{"formula": "GeO2", "sg": "P21/c", "case": "(201) surface", "xc": "r2SCAN", "surface formation energy [J/m²]": 1.28}
{"formula": "orthorhombic niobium iron nickel arsenide NbFeNiAs", "sg": "Pmm2, orthorhombic", "xc": "r2SCAN+rVV10", "volume [Å3/atom]": 14.2}